DFT results

| crystal | space group | theory | result |
|---|---|---|---|
| tetragonal La₂Pd₃AgGe₄ | P4̄m2, #115 | DFT (r2SCAN) | resistivity times mean free path along worst axis 22.3 ×10⁻¹⁶ Ω m² |
| triclinic Pt₆AuB₃ | P1, #1 | DFT (r2SCAN) | resistivity times mean free path along worst axis 20.5 ×10⁻¹⁶ Ω m² |
| trigonal Ta₃V₈Sn | P3m1, #156 | DFT (r2SCAN) | resistivity times mean free path along worst axis 42.0 ×10⁻¹⁶ Ω m² |
| tetragonal La₂Ni₂Pd₅In | P4/mbm, #127 | DFT (r2SCAN) | resistivity times mean free path along worst axis 46.9 ×10⁻¹⁶ Ω m² |
| USn4Se7 | Cm | r²SCAN+rVV10 | resistivity times mean free path along worst axis 654 ×10⁻¹⁶ Ω m²; spin polarisation of current 87 % |
| monoclinic Mn₂Pd₆Sb | C2/m, #12 | DFT (r2SCAN) | resistivity times mean free path along worst axis 19.8 ×10⁻¹⁶ Ω m² |
| tetragonal Ca₅Ag₄Ge | P4/mmm, #123 | DFT (r2SCAN) | resistivity times mean free path along worst axis 28.2 ×10⁻¹⁶ Ω m² |
| Sc5MgAl4 | P4/mmm | DFT (r2SCAN) | resistivity times mean free path along worst axis 43.5 ×10⁻¹⁶ Ω m² |
| hexagonal Zr₂Ru₁₂Si₇ | P6̄, #174 | DFT (r2SCAN) | resistivity times mean free path along worst axis 67.7 ×10⁻¹⁶ Ω m² |
| monoclinic Ni₃Fe(PO₄)₄ | Pm, #6 | r²SCAN+U | resistivity times mean free path along worst axis 508 ×10⁻¹⁶ Ω m²; spin polarisation of current 100 % |
| hexagonal ScPdSn | P6̄2m, #189 | DFT (r2SCAN) | resistivity times mean free path along worst axis 114 ×10⁻¹⁶ Ω m² |
| orthorhombic ZrAuAl | Pnma, #62 | DFT (r2SCAN) | resistivity times mean free path along worst axis 25.1 ×10⁻¹⁶ Ω m²; spin polarisation of current 12 % |
| triclinic Au₄InSb₂ | P1̄, #2 | DFT (r2SCAN) | resistivity times mean free path along worst axis 25.6 ×10⁻¹⁶ Ω m² |
| MoRh4Pt2 | P1 | DFT (r2SCAN) | resistivity times mean free path along worst axis 19.9 ×10⁻¹⁶ Ω m² |
| monoclinic BaN | C2/m, #12 | r²SCAN+rVV10 | resistivity times mean free path along worst axis 128 ×10⁻¹⁶ Ω m²; spin polarisation of current -1 % |
| monoclinic Ca₅Pt | C2/m, #12 | DFT (r2SCAN) | resistivity times mean free path along worst axis 35.0 ×10⁻¹⁶ Ω m²; spin polarisation of current -8 % |
| triclinic PtPS₄ | P1̄, #2 | r²SCAN+rVV10 | resistivity times mean free path along worst axis 128 ×10⁻¹⁶ Ω m² |
| monoclinic Ba₄SrAg | P2₁/m, #11 | DFT (r2SCAN) | resistivity times mean free path along worst axis 80.5 ×10⁻¹⁶ Ω m²; spin polarisation of current -29 % |
| monoclinic V₃Te₄Se₂ | C2/m, #12 | r²SCAN+rVV10 | resistivity times mean free path along worst axis 111 ×10⁻¹⁶ Ω m²; spin polarisation of current -26 % |
| rhombohedral Y₄MgRu₂Cu | R3̄m, #166 | DFT (r2SCAN) | resistivity times mean free path along worst axis 14.1 ×10⁻¹⁶ Ω m² |
| tetragonal ordered Ga₀.₂Al₀.₈ | I4/mmm, #139 | DFT (r2SCAN) | resistivity times mean free path along worst axis 6.06 ×10⁻¹⁶ Ω m² |
| WRh9Ga2 | P4/mmm | DFT (r2SCAN) | resistivity times mean free path along worst axis 16.0 ×10⁻¹⁶ Ω m² |
| monoclinic trinickel tetrasulfide | C2/m, #12 | DFT (r2SCAN) | resistivity times mean free path along worst axis 20.0 ×10⁻¹⁶ Ω m²; spin polarisation of current 53 % |
| rhombohedral Pu₂Rh₃Si | R3̄m, #166 | DFT (r2SCAN) | resistivity times mean free path along worst axis 21.8 ×10⁻¹⁶ Ω m² |